- ZnMg3Se4 [R-3m], [0001]–[1-100] shear strain: +6.75%: PET-OMat-S (machine-learned potential) strain energy 10.11 meV/atom, shear stress 2.389 GPa
- 2H-CuInO2 [P63/mmc], +2.4% biaxial strain in the (0001) plane: PET-OMAD-S+D3(BJ) (machine-learned potential) strain energy 9.207 meV/atom, mean in-plane stress (negative in compression) 4.420 GPa